When an In atom (bonded to 5 O; 2.76 Å from the defect) at interstitial H (charge -1; as a hydroxyl; nearest metals In at 2.5 Å, Zn at 2.6 Å, In at 2.8 Å, Zn at 2.8 Å and Zn at 2.8 Å) in low-density a-InGaZnO₄ (ρ = 4.75 g/cm³) is calculated with HSE06 on r²SCAN geometries (remark: such values missed their lab check, which had only other elements; a learned potential made the glass; metals trap two of the electrons, and in HSE06 such forms are almost never as stable as charge +1; includes a lasting rearrangement of the glass), the ¹¹⁵In NMR quadrupolar coupling parameter C_Q is -219 MHz.
We ran LAK on r²SCAN geometries on an In atom (bonded to 5 O and 1 H; to 6 O without the defect; 1.94 Å from the defect) at interstitial H (charge -1; as H on metal; nearest metals Zn at 1.7 Å, In at 1.9 Å, In at 3.0 Å, In at 3.3 Å and Ga at 3.4 Å) in amorphous 3:1:1 indium-gallium-zinc oxide (remark: such values missed their lab check, which had only other elements; a learned potential made the glass; usually not the lowest form at this charge; the sign means little, as η is near 1) and found that its ¹¹⁵In NMR quadrupolar coupling parameter C_Q is 191 MHz.
When an In atom (bonded to 6 O; 3.58 Å from the defect) at interstitial H (charge -1; as H on metal; nearest metals In at 1.9 Å, In at 2.0 Å, In at 2.8 Å, In at 2.8 Å and In at 3.3 Å) in amorphous In2O3 is calculated with r²SCAN (remark: such values missed their lab check, which had only other elements; a learned potential made the glass; usually not the lowest form at this charge), the ¹¹⁵In NMR quadrupolar coupling parameter C_Q is 245 MHz and the quadrupolar asymmetry parameter ηQ is 0.77.
When an In atom (bonded to 5 O; 3.77 Å from the defect) at interstitial H (charge -1; as H on metal; nearest metals Zn at 1.7 Å, Zn at 1.7 Å, Ga at 2.6 Å, Zn at 2.7 Å and Ga at 3.0 Å) in amorphous In-Ga-Zn oxide (In:Ga:Zn = 1:3:6) is calculated with LAK on r²SCAN geometries (remark: such values missed their lab check, which had only other elements; a learned potential made the glass; usually not the lowest form at this charge), the ¹¹⁵In NMR quadrupolar coupling parameter C_Q is 261 MHz.
We ran r²SCAN on an In atom (bonded to 4 O at 2.01 to 2.08 Å) in amorphous 1:3:2 indium-gallium-zinc oxide (defect-free, quenched sample 7) (remark: such values missed their lab check, which had only other elements; a learned potential made the glass) and found that its ¹¹⁵In NMR quadrupolar coupling parameter C_Q is -209 MHz and its quadrupolar asymmetry parameter ηQ is 0.65.
When an In atom (bonded to 5 O; 2.66 Å from the defect) at interstitial H (charge +1; as a hydroxyl; nearest metals Zn at 2.4 Å, In at 2.7 Å, In at 2.7 Å, In at 2.7 Å and Ga at 3.4 Å) in amorphous 3:1:2 indium-gallium-zinc oxide is calculated with LAK on r²SCAN geometries (remark: such values missed their lab check, which had only other elements; a learned potential made the glass), the ¹¹⁵In NMR quadrupolar coupling parameter C_Q is -75 MHz.
We ran HSE06 on r²SCAN geometries on an In atom (bonded to 6 O; 3.84 Å from the defect) at interstitial H (charge +1; as a hydroxyl; nearest metals In at 2.6 Å, In at 2.7 Å, In at 2.7 Å, Ga at 2.9 Å and In at 3.0 Å) in amorphous 10:1:1 indium-gallium-zinc oxide (remark: such values missed their lab check, which had only other elements; a learned potential made the glass) and found that its ¹¹⁵In NMR quadrupolar coupling parameter C_Q is 134 MHz.
When an In atom (bonded to 5 O at 2.06 to 2.29 Å) in amorphous 2:1:1 indium-gallium-zinc oxide (defect-free, quenched sample 5) is calculated with r²SCAN with semicore states (remark: such values missed their lab check, which had only other elements; a learned potential made the glass), the ¹¹⁵In NMR quadrupolar coupling parameter C_Q is -218 MHz.
When an In atom (bonded to 5 O; to 6 O without the defect; 2.46 Å from the defect) at an O vacancy (charge +2; the missing O was bonded to 2 In and 1 Ga; nearest metals Ga at 1.8 Å, In at 2.5 Å, In at 2.6 Å, In at 2.9 Å and In at 3.4 Å) in amorphous oxide of In and Ga in the atomic ratio 2:1 is calculated with r²SCAN (remark: such values missed their lab check, which had only other elements; a learned potential made the glass; includes a lasting rearrangement of the glass; the sign means little, as η is near 1), the ¹¹⁵In NMR quadrupolar coupling parameter C_Q is -259 MHz and the quadrupolar asymmetry parameter ηQ is 0.97.
When an In atom (bonded to 5 O at 2.07 to 2.29 Å) in amorphous 4:2:3 indium-gallium-zinc oxide (defect-free, quenched sample 4) is calculated with HSE06 on r²SCAN geometries (remark: such values missed their lab check, which had only other elements; a learned potential made the glass), the ¹¹⁵In NMR quadrupolar coupling parameter C_Q is 341 MHz.